DFT results

With EAM (force field), we obtain for tetragonal AgCo₄Ti₅ (P4/mmm) (+1.5% uniaxial deformation along [110], cell otherwise fixed) (remark: doubtful: it relaxed to a cell whose proportions differ from the given one's by over 8%) an energy difference ΔE with respect to the unstrained lattice of 1.815 meV/atom and a stress along the uniaxial loading direction (positive for tension) of 2.553 GPa.